Simulation summary

formula, space group, theory, refractive index in the long-wavelength limit, ε_inf, optical constant n at 589 nm, Δn (long-wavelength limit), birefringence at 589 nm, direct optical absorption onset E_onset at 1 μm⁻¹ [eV]
C32H22F2N6NiS4, P-1, r²SCAN+rVV10 shifted to the HSE06 gap, 1.89, 3.59, 1.99, 0.357, 0.449, 2.72
α-K2Te2, -, r²SCAN+rVV10 shifted to the HSE06 gap, 2.16, 4.65, 2.40, 0.784, 1.203, 2.98